Simulation summary

| crystal | symmetry | system | functional | remark | substitution energy E_sub [eV] |
|---|---|---|---|---|---|
| AgGaSTe | Cc | Zn substituting for Ga, 1 in 8 | HSE06 | - | 0.9 |
| TeSe2 | - | substitutional tantalum on the tellurium site (Ta_Te) in a sheet, substitution level 1/16 | AM05 | doubtful: it includes the strain energy of another functional's geometry | -2.0 |
| LaSc2Rh9 | No. 12 | substitutional nickel on the rhodium site (Ni_Rh) (12-fold site), substitution level 1/27 | HSE06 | doubtful: it includes the strain energy of another functional's geometry | 0.2 |
| TiAl2 | No. 141 | substitutional antimony on the titanium site (Sb_Ti), substitution level 1/8 | PBEsol | - | 2.5 |
| scheelite-type HfGeO4 | - | substitutional lanthanum on the hafnium site (La_Hf), substitution level 1/4 | r²SCAN | doubtful | 3.7 |
| In3Se4 | R-3m | Lu substituting for In (6-fold site), 1 in 12 | rVV10 | - | -2.5 |
| FeGa3 | P42/mnm | Be substituting for Ga (2-fold site), 1 in 24 | LDA | doubtful: it includes the strain energy of another functional's geometry | 1.2 |
| MoSTe | No. 186 | substitutional phosphorus on the sulfur site (P_S), substitution level 1/8 | r²SCAN+D3(BJ) | doubtful | 1.6 |
| Sc3CP | No. 63 | substitutional sulfur on the carbon site (S_C), substitution level 1/6 | PBEsol | - | -2.7 |
| Pd5AgP | No. 123 | substitutional cadmium on the silver site (Cd_Ag), substitution level 1/4 | PBEsol | - | -1.1 |
| Ca2SnO4 | No. 55 | substitutional gallium on the tin site (Ga_Sn), substitution level 1/8 | PBEsol | - | 2.2 |
| Sr2PtH4 | No. 139 | substitutional cobalt on the platinum site (Co_Pt), substitution level 1/5 | PBEsol | - | 2.7 |
| Cd2Zn4SSe5 | Cm | Al substituting for Zn (site 4 of 4), 1 in 12 | r²SCAN | doubtful | 1.0 |
| hexagonal HgO | - | substitutional germanium on the mercury site (Ge_Hg), substitution level 1/12 | rVV10 | - | -2.2 |
| VRh3Ga2 | No. 123 | substitutional zinc on the gallium site (Zn_Ga), substitution level 1/8 | PBEsol | - | 0.3 |
| MgCd6Te7 | No. 8 | substitutional antimony on the cadmium site (Sb_Cd) (site 3 of 3), substitution level 1/12 | r²SCAN+D3(BJ) | doubtful: it includes the strain energy of another functional's geometry | 2.4 |
| Sr3PtSn3 | No. 2 | substitutional lanthanum on the strontium site (La_Sr) (15-fold site), substitution level 1/12 | PET-OMat-S (machine-learned potential) | - | -0.5 |
| Cd2Hg2Se3Te | P3m1 | Sb substituting for Se (next to 1 Cd and 3 Hg), 1 in 12 | vdW-DF2 | doubtful: it includes the strain energy of another functional's geometry | 1.5 |
| Sc5AgSe8 | I-4m2 | Lu substituting for Sc (4-fold site), 1 in 10 | HSE06 | doubtful: it includes the strain energy of another functional's geometry | -0.3 |
| Ag6Mo2O7F3Cl | No. 156 | substitutional hydrogen on the oxygen site (H_O) (site 2 of 3), substitution level 1/14 | HSE06 | doubtful: it includes the strain energy of another functional's geometry | 3.0 |
| MAX-phase V2GaC | - | substitutional gold on the vanadium site (Au_V), substitution level 1/16 | r²SCAN | - | 3.7 |
| Nb4VN5 | P-6m2 | C substituting for N (site 2 of 3), 1 in 20 | PBEsol | - | 1.9 |
| Sn2Te2Se | - | S substituting for Se in a sheet, 1 in 7 | HSE06 | - | 0.2 |
| Mg2CdZn3Te6 | No. 1 | substitutional copper on the magnesium site (Cu_Mg) (site 2 of 2), substitution level 1/4 | r²SCAN+rVV10 | doubtful: it includes the strain energy of another functional's geometry | 2.4 |
| TiIrCo2 | No. 123 | substitutional hafnium on the titanium site (Hf_Ti), substitution level 1/8 | r²SCAN | doubtful | 0.2 |
| orthorhombic Ba2SiO4 | Pnma | V substituting for Si, 1 in 4 | HSE06 | - | 1.6 |
| Hf5SnSb2 | No. 15 | substitutional indium on the tin site (In_Sn), substitution level 1/4 | PET-MAD-S 1.6 (machine-learned potential) | - | 0.3 |
| YNiGe | Pnma | La substituting for Y, 1 in 8 | r²SCAN | - | 0.6 |
| W2MoVSe8 | No. 25 | substitutional niobium on the tungsten site (Nb_W) (site 2 of 2), substitution level 1/4 | vdW-DF2 | - | -1.0 |
| YTi2Pd9 | No. 123 | substitutional platinum on the palladium site (Pt_Pd) (site 4 of 4), substitution level 1/18 | optB88-vdW | doubtful: it includes the strain energy of another functional's geometry | -0.3 |
| Mg4IrCu | I422 | Cd substituting for Mg, 1 in 32 | BLYP | doubtful: it includes the strain energy of another functional's geometry | 0.4 |
| Zr2Pt3Se10 | P-3m1 | Sb substituting for Se (site 4 of 5), 1 in 30 | r²SCAN+rVV10 | - | 2.4 |